bare a-InGaZnO₄ surface, surface Ga atom (bonded to 3 O, and to C of the adsorbate; 1.8 Å below the adsorbate-free surface's top heavy atom) beside intact adsorbed C2H4, surface coverage 0.86 nm⁻²; PBEsol ΔSCF on r²SCAN+rVV10 geometries (remark: its lab check passed, but had no case like this; one small patch, and a learned potential made the glass; a bond of the surface opens); core-level Ga 2p3/2 binding-energy shift (relative to the substrate's own line): -0.23 eV
the reaction SiH2CH2CHCH2* → SiHCH2CHCH2* + H* on Si-terminated PtSi(011) (axes b < a < c); optB88-vdW//rev-vdW-DF2 (remark: not checked against measurements); reaction energy (each species adsorbed separately): -0.46 eV
fluorine-passivated wurtzite ZnO(101̄0) with 11.9 fluorine atoms per nm², ligand transfer F* + Hhfac → hfac* + HF, which hands hfac to a top Zn atom (originally bonded to 4 F and 1 O), periodic surface cell, 1.34 nm² in area; r²SCAN+rVV10 (remark: this method missed its lab check on barriers; a lower path may exist; the saddle may be that of another motion; the surface is metastable, as it has a lower form); activation barrier (from the adsorbed state): 0.45 eV; transition-state energy (relative to the separated reactants): -0.54 eV; reverse barrier (from the adsorbed products): 0.27 eV; overall barrier (largest rise from any state to a later one, desorption included): 0.61 eV
neutral Ar atom interacting with a neutral Ti atom in vacuum, most stable electronic state found, E = 0 for the dissociated atoms; scalar-relativistic MP2 (remark: not checked against measurements); interaction energy (1.2 Å apart): 39.64 eV; interaction energy (1.3 Å apart): 27.43 eV; interaction energy (1.4 Å apart): 19.00 eV; interaction energy (1.5 Å apart): 13.34 eV; interaction energy (1.6 Å apart): 9.352 eV; interaction energy (1.8 Å apart): 4.515 eV
atomic H adlayer on the Si-terminated ZrSi₂(021) surface (c < a < b), slab area 0.92 × 10⁻¹⁴ cm² per cell; harmonic free energies on RPBE//rev-vdW-DF2 (remark: not checked against measurements; rough, and ignores reactions); equilibrium coverage (200 °C, under 10 Pa of H2): 0.0 per nm²; equilibrium coverage (300 °C, under 10 Pa of H2): 0.0 per nm²; equilibrium coverage (400 °C, under 10 Pa of H2): 0.0 per nm²
amorphous Al₂O₃ with 7.2 OH per 100 Å² of surface, reaction [CH3S]* + MoCl5 → Cl* + [CH3S]MoCl4 at a full inhibitor layer of methanethiol (bound by MeSH + OH* → CH3S* + H2O; 4.5 per nm²), less one molecule per cell,, in-plane cell area 1.11 nm², pressure of the gas 10 Pa; transition-state theory on r²SCAN+rVV10 (remark: not checked against measurements; an unconfirmed saddle; one patch of a glass that a learned potential made; the slab has a lower form; with estimated vibrations); Arrhenius activation energy of the reaction from the adsorbed state (400 °C): 0.45 eV; log10 of the prefactor of the reaction from the adsorbed state in s⁻¹ (400 °C): 13.2; log10 of the rate constant of the reaction from the adsorbed state in s⁻¹ (400 °C): 9.9; log10 of the reverse rate constant in s⁻¹ (400 °C): 9.4; log10 of the reaction probability per collision (400 °C): 0.0
gas-phase abstraction Nb((CH3)3CN)(N(CH3)2)3 + H → Nb(CH3C(CH2)(CH3)N)(N(CH3)2)3 + H2; r²SCAN-D4//ωB97X-D3(BJ) (remark: the same calculation in ωB97M-V missed its lab check on activation energies); activation enthalpy at 298 K (from separated reactants, doublet path): 9.3 kJ/mol
gas-phase C₂H₅Cl fragmenting into CH₃CHCl and atomic hydrogen, parent molecule: chloroethane; ωB97M-V//ωB97X-D3(BJ) (remark: not checked against measurements); bond dissociation energy at 0 K: 4.10 eV
gas-phase ion-pair dissociation e⁻ + HfHF₂ → HfHF⁺ + F⁻ + e⁻; PBE0-D3(BJ)//ωB97X-D3(BJ) (remark: not checked against measurements); thermochemical threshold energy at 0 K: 10.87 eV
gas-phase dissociative electron attachment e⁻ + BCl(NMe2) → BCl⁻ + NMe2; CCSD(T)//ωB97X-D3(BJ) (remark: not checked against measurements); thermochemical threshold energy at 0 K: 3.70 eV
the gas-phase reaction Ru(EtCp)2 + C6H5OH → Ru(OC6H5)(EtCp) + EtCpH, second reactant: a molecular model of a phenolic hydroxyl; surface modeled: an oxidised carbon mask, or a resist; EtCpH: 1-ethylcyclopentadiene; r²SCAN-D4//ωB97X-D3(BJ) (remark: not checked against measurements; the new group bends back onto the metal, which a surface may not allow); reaction enthalpy at 298 K: 206.9 kJ/mol
amorphous In₂O₃ (a-In₂O₃), In atom (bonded to 5 O; to 6 O without the defect; 2.01 Å from the defect) at an O vacancy (charge 0; the missing O was bonded to 3 In; nearest metals In at 1.5 Å, In at 2.0 Å, In at 2.3 Å, In at 3.4 Å and In at 3.6 Å); LAK on r²SCAN geometries (remark: such values missed their lab check, which had only other elements; a learned potential made the glass; it may ionize in a larger cell); quadrupole coupling C_Q of ¹¹⁵In: -179 MHz